DFT results

Cs₂Ga₂As₂O (110) surface (space group C2/m, monoclinic), slab thickness = 7.6 Å; DFT-LDA (remark: doubtful: it includes the strain energy of another functional's geometry); surface energy per unit area: 0.45 J m⁻²